DFT results

According to HSE06, as a correction to r2SCAN+rVV10, CuTiF6 (010) (P-1) has an E_vac − E_VBM (HSE06) of 10.03 eV and a HSE06 electron affinity of 5.53 eV.

At the HSE06, as a correction to r2SCAN+rVV10 level, Y3Si6N11 (110) (P4bm) (atoms: as cut) (remark: from the mean of two faces 1.8 eV apart) shows an E_vac − E_VBM (HSE06) of 5.71 eV and a HSE06 electron affinity of 1.42 eV.